GGA-PBEsol run on 10H-carborundum in P3m1, trigonal, -2% uniaxial strain along [0001] finished: electron effective mass m* = 0.48 m0; vs experimental value: unstrained SiC (phase not stated): electron mass = 0.6 m_e (mean value)
r²SCAN run on anatase titanium(IV) oxide, -0.8% biaxial strain in the (100) plane finished: electron effective mass m* = 0.62 m0; vs experimental value: unstrained TiO2 (anatase, I41/amd): electron mass = 1 m_e (smallest effective mass, slightly oxygen-deficient)
GGA-PBEsol run on HfWO5 in I4mm, tetragonal, at 3 GPa finished: electron effective mass m* = 0.43 m0
rev-vdW-DF2 run on WMo3O12 in Pm, +2.25% shear strain between [010] and [100] finished: electron effective mass m* = 0.88 m0
GGA-PBE run on LuY2Ni3Sb3 in P3m1, trigonal, +1% uniaxial strain along [11-20] (remark: doubtful: the gap is so narrow that the bands may be inverted) finished: electron effective mass m* = 0.78 m0
GGA-PBE run on YAlN2 in P-6m2, hexagonal finished: electron effective mass m* = 0.14 m0
vdW-DF run on Ba2HfZrO6 in P4/mmm, tetragonal, at 3 GPa finished: electron effective mass m* = 0.50 m0
PBE+D3(BJ) run on B1 zinc monoxide, -0.8% biaxial strain in the (001) plane finished: electron effective mass m* = 0.18 m0; vs experimental value: unstrained ZnO (P63mc): electron mass = 0.26 m_e (average over directions if wurtzite)
GGA-PBEsol run on trilithium niobate (Li3NbO4) in Pnma, orthorhombic, on the lattice of Li3VO4 (remark: doubtful) finished: electron effective mass m* = 1.09 m0
PBE+D3(BJ) run on ReSSe in P-1, triclinic, -2% biaxial strain in the (001) plane finished: electron effective mass m* = 1.13 m0
r²SCAN run on CdZn3Se2Te2 in Pm, monoclinic, at 1.5 GPa finished: electron effective mass m* = 0.11 m0
GGA-PBE run on InGaAl2O6 in R3, rhombohedral, -3.6% biaxial strain in the (0001) plane, other dimensions held finished: electron effective mass m* = 0.35 m0
GGA-PBE run on AlInGa2O6 in P-3m1, trigonal finished: electron effective mass m* = 0.22 m0
GGA-PBEsol run on hafnium(IV) selenide (HfSe2), ultrathin sheet finished: electron effective mass m* = 0.32 m0
revPBE run on CdHfSi2O7 in C2, monoclinic finished: electron effective mass m* = 0.50 m0
GGA-PBEsol run on As4SSe5, ultrathin sheet finished: electron effective mass m* = 0.10 m0
GGA-PBE run on Cu2AlGaO4 in P-3m1, trigonal, -3% biaxial strain in the (0001) plane finished: electron effective mass m* = 0.53 m0
AM05 run on AgCuCl2 in P3m1, +3.6% biaxial strain in the (0001) plane finished: electron effective mass m* = 0.27 m0
GGA-PBEsol run on CsTlF3 in Fm-3m, cubic finished: electron effective mass m* = 0.57 m0
GGA-PBE run on GeSi5N8 in Pm, monoclinic, +1.5% biaxial strain in the (001) plane, other dimensions held finished: electron effective mass m* = 0.44 m0
GLLB-SC run on In2SeS in Pmn21, orthorhombic finished: electron effective mass m* = 0.35 m0
GGA-PBEsol run on YAlSi2O7 in C2 finished: electron effective mass m* = 0.48 m0
GGA-PBEsol run on calcite-type gallium orthoborate, -2.4% biaxial strain in the (0001) plane finished: electron effective mass m* = 0.64 m0
GLLB-SC run on In5AlSb6 in P-4m2, tetragonal, at 6 GPa finished: electron effective mass m* = 0.05 m0